{"formula": "Cd2SiS4", "sg": "I-42m", "xc": "TASK", "calculated TASK band gap indirectness (E_dir − Eg) [eV]": 0.43}